{"formula": "Ba2CrRuO6", "sg": "P63mc", "case": "transition: Curie", "xc": "r2SCAN", "ΔE (magnetically ordered → spin-disordered) [meV per spin]": 155, "ratio of spin-disordered to spin-ordered local moment magnitude [%]": 103, "change in pressure from ordered to disordered local moments [GPa]": 1.0}
{"formula": "Th2Co15Cu2", "sg": "R-3m", "case": "transition: Curie", "xc": "r2SCAN", "ΔE (magnetically ordered → spin-disordered) [meV per spin]": 228, "ratio of spin-disordered to spin-ordered local moment magnitude [%]": 86, "change in pressure from ordered to disordered local moments [GPa]": 0.3}